Sc$_{3}$Ti$_{5}$N$_{8}$ [R$\bar{3}$m] by r2SCAN+rVV10 (remark: doubtful: it includes the strain energy of another functional's geometry) => formation energy -2.1 eV atom⁻¹
Co$_{2}$NiAl [I$\bar{4}$m2] by DFT-PBEsol => formation energy -0.3 eV atom⁻¹
Ag4CuNiAl2Te8 [C2] by DFT-r2SCAN (remark: doubtful: it includes the strain energy of another functional's geometry) => formation energy -0.2 eV atom⁻¹
MgTe (magnesium telluride) [R$\bar{3}$m] by r2SCAN+D3(BJ) => formation energy -1.0 eV atom⁻¹; vs measured: MgTe (wurtzite, P63mc): formation enthalpy = -209.2 kJ/mol (298 K)
Au$_{3}$AgCu$_{2}$ [P4/mmm] by BEEF-vdW (remark: doubtful: it includes the strain energy of another functional's geometry) => formation energy 0.0 eV atom⁻¹
V4CrMo4 [C2/m] by DFT-r2SCAN (remark: doubtful: the reference from which the result counts may be unsound) => formation energy -0.1 eV atom⁻¹
ordered Hf$_{3}$Al$_{0.5}$In$_{0.5}$P [Amm2] by WC (remark: doubtful: it includes the strain energy of another functional's geometry) => formation energy -0.7 eV atom⁻¹
Al$_{3}$Sc$_{6}$In$_{2}$GaN$_{12}$ [P$\bar{1}$] by DFT-r2SCAN => formation energy -1.4 eV atom⁻¹